Calculated properties

| Crystal | Space group | Functional | ρλ figure of merit along the worst transport axis [×10⁻¹⁶ Ω m²] |
|---|---|---|---|
| Zr2Co | Pnma | r²SCAN | 30.7 |
| Ti2TcGa | P4/mmm | r²SCAN | 27.0 |
| Fe2CoAlC | No. 123 | r²SCAN | 23.1 |
| SrAu5 | No. 191 | r²SCAN | 17.5 |